crystal	space group	functional	result
Cs3Rb2AtO6	C2/m	r2SCAN meta-GGA	m*_h (∥ [101]) 2.9 mₑ; m*_h (∥ [10−1]) 11 mₑ; hole eff. mass (b direction) 35 mₑ
FeAgBrCl3	P1, no. 1	r2SCAN+U+rVV10	hole eff. mass (3° from [1−10]) 2.9 mₑ; hole eff. mass (10° from [111]) 7.6 mₑ; m_h at 9° to [001] 14 mₑ
RbAcCuO3	C2/m	r2SCAN meta-GGA	hole eff. mass (b direction) 0.27 mₑ; effective hole mass parallel to a 8.7 mₑ
RbAsH2	Pmmn, no. 59	r2SCAN meta-GGA	hole eff. mass (b direction) 0.35 mₑ; effective mass of holes in the c direction 1.6 mₑ; effective hole mass parallel to a 1.9 mₑ
X2-Y2SiO5	C2/c, no. 15	r2SCAN meta-GGA	effective mass of holes in the c direction 1.5 mₑ; hole eff. mass (b direction) 19 mₑ
RuCs3F7	P4/mbm, no. 127	r2SCAN meta-GGA	effective mass of holes in the c direction 34 mₑ
MgH2P2O7	C2/c, no. 15	r2SCAN meta-GGA	effective hole mass parallel to a 3.9 mₑ; hole eff. mass (b direction) 4.4 mₑ
CoNi2Cl6	C2/m, no. 12	r2SCAN+U+rVV10	hole eff. mass (b direction) 1.6 mₑ; hole eff. mass (25° from [101]) 2.5 mₑ
MgY2Se4	Pnma, no. 62	r2SCAN+rVV10	effective hole mass parallel to a 0.36 mₑ; hole eff. mass (b direction) 0.79 mₑ; effective mass of holes in the c direction 1.2 mₑ
C2H6N8O3Pb	P2_1/c, no. 14	r2SCAN+rVV10	m_h at 10° to [001] 4.7 mₑ; hole eff. mass (b direction) 12 mₑ; hole eff. mass (10° from bc-plane normal) 17 mₑ
CsBa2N15	Pnma, no. 62	r2SCAN meta-GGA	hole eff. mass (b direction) 6.8 mₑ; effective hole mass parallel to a 7.4 mₑ; effective mass of holes in the c direction 9.9 mₑ
Al3KGe2O9	P6_3/mmc, no. 194	r2SCAN meta-GGA	ab-plane hole mass 4.5 mₑ; effective mass of holes in the c direction 10 mₑ
C22H40N4	P-1, no. 2	r2SCAN+rVV10	hole eff. mass (17° from [1−10]) 14 mₑ
Cr3CuO8	C2/m, no. 12	r2SCAN+U	hole eff. mass (10° from bc-plane normal) 1.4 mₑ; hole eff. mass (b direction) 2.6 mₑ; m_h at 10° to [001] 16 mₑ
Au3K4I	R-3m, no. 166	r2SCAN meta-GGA	ab-plane hole mass 0.35 mₑ; effective mass of holes in the c direction 0.44 mₑ
CmIBr2	C2/m	r2SCAN+rVV10	hole eff. mass (3° from [101]) 0.53 mₑ; hole eff. mass (b direction) 2.2 mₑ; m*_h (∥ [10−1]) 4.8 mₑ
AgBrF3	P1	r2SCAN+rVV10	hole eff. mass (2° from [1−10]) 0.84 mₑ; m_h at 16° to [001] 3.5 mₑ; hole eff. mass (29° from [11−1]) 19 mₑ
IrTiBaO6	P312, no. 149	r2SCAN meta-GGA	ab-plane hole mass 8.8 mₑ; effective mass of holes in the c direction 14 mₑ
ZrBi3Ag3S8	R-3m, no. 166	r2SCAN meta-GGA	ab-plane hole mass 0.23 mₑ; effective mass of holes in the c direction 0.52 mₑ
KHgF6	P-1	r2SCAN meta-GGA	hole eff. mass (7° from [01−1]) 1.6 mₑ; hole eff. mass (7° from [011]) 13 mₑ
MnSrCl4	I4_1/amd, no. 141	r2SCAN+U+rVV10	ab-plane hole mass 3.7 mₑ; effective mass of holes in the c direction 18 mₑ
NdBiI6	C2	r2SCAN+rVV10	hole eff. mass (7° from [101]) 1.2 mₑ; hole eff. mass (8° from [10−1]) 1.9 mₑ; hole eff. mass (b direction) 3.1 mₑ
ScAc2ErO6	P2_1/c, no. 14	r2SCAN meta-GGA	hole eff. mass (b direction) 2.6 mₑ; m_h at 3° to [100] 4.1 mₑ; m_h* (3° from c*) 4.7 mₑ
LaAcFeN3	P21/m	r2SCAN meta-GGA	hole eff. mass (b direction) 1.4 mₑ; m_h at 2° to [100] 1.8 mₑ; m_h* (2° from c*) 6.7 mₑ
NpLiNa2O4	P2/m, no. 10	r2SCAN meta-GGA	hole eff. mass (b direction) 7.3 mₑ
PuCe2Sr3As6	C2/m, no. 12	r2SCAN+rVV10	hole eff. mass (b direction) 1.1 mₑ; m_h at 12° to [100] 1.6 mₑ; m_h* (12° from c*) 1.9 mₑ
W3Cr2O12	R-3, no. 148	r2SCAN+U	ab-plane hole mass 48 mₑ; effective mass of holes in the c direction 40 mₑ
InRb2HCl6	Cm, no. 8	r2SCAN+rVV10	m_h* (5° from c*) 2.6 mₑ; hole eff. mass (b direction) 4.3 mₑ; m_h at 5° to [100] 10 mₑ
Ba2Fe(HP2O7)(P2O7)	P1	r2SCAN+U	m_h at 17° to [001] 6.8 mₑ; hole eff. mass (26° from bc-plane normal) 8.2 mₑ
USc3Rb4Te8	R-3m, no. 166	r2SCAN+rVV10	ab-plane hole mass 1.9 mₑ
RuInF6	C2/m, no. 12	r2SCAN+rVV10	hole eff. mass (2° from [10−1]) 38 mₑ
Cs4Sb2S5	Cm, no. 8	r2SCAN+rVV10	hole eff. mass (5° from bc-plane normal) 2.3 mₑ; hole eff. mass (b direction) 4.2 mₑ; m_h at 5° to [001] 6.4 mₑ